Simulation summary

HfSn3O8 (P2), neutral H interstitial, 24-atom cell by r2SCAN → maximum change in position of a host atom 0.236 angstrom
NbW₃S₇Se (P3m1, trigonal), neutral Sᵢ defect, 36-atom cell by r2SCAN+D3(BJ) (remark: doubtful: the cells may differ in a second way, such as a distortion that only some of them made, so their differences needn't come from the stated change) → maximum change in position of a host atom 1.558 angstrom
Cd4HgTe5 (Cm), neutral H interstitial, 30-atom cell by r2SCAN → maximum change in position of a host atom 0.557 angstrom
WCr₂PtN (P4/mmm, tetragonal), neutral Va_Pt defect, 40-atom cell by PBEsol (remark: doubtful: a reported test of magnetic order or of stability may not show what is said of it) → maximum change in position of a host atom 0.666 angstrom
Hf₆PtIn₂ (P-62m, hexagonal), neutral In_Hf defect (14-fold site), 27-atom cell by r2SCAN → maximum change in position of a host atom 0.073 angstrom
Pt₅NiGe₃ (Cm, monoclinic), neutral Pt_Ge defect (next to 1 Ni and 8 Pt), 27-atom cell by r2SCAN (remark: doubtful: a reported test of magnetic order or of stability may not show what is said of it) → maximum change in position of a host atom 1.187 angstrom
SrYPt2P2 (P-3m1), neutral B interstitial, 24-atom cell by r2SCAN → maximum change in position of a host atom 0.445 angstrom
Ti₂MoC₂Si (P-6m2, hexagonal), neutral Tiᵢ defect, 48-atom cell by r2SCAN → maximum change in position of a host atom 1.885 angstrom